Simulation summary

GeBi2Se2Te2 in R3m, 2D sheet, 2 layers; DFT (LDA); cleavage energy 0.38 J/m²
SnCuS2 in P4mm, 2D sheet, 2 layers; rev-vdW-DF2 (remark: doubtful); cleavage energy 0.58 J/m²